When Te_As (site 3 of 4) in Ga6PAs4Sb in Pmm2 (1 in 8) is calculated with r2SCAN, the calculated widest gap near the Fermi level is 0.438 eV and the calculated gap between filled and empty levels is 0.000 eV.